Calculated properties

With r²SCAN, we obtain for Ti₄CuSi₄ [C2/m, #12] an elastic modulus c44 of 127 GPa, an elastic modulus c55 of 90.0 GPa, an elastic modulus c66 of 94.1 GPa, an elastic modulus c15 of 0.5 GPa, an elastic modulus c25 of -4.5 GPa and an elastic modulus c35 of 8.0 GPa.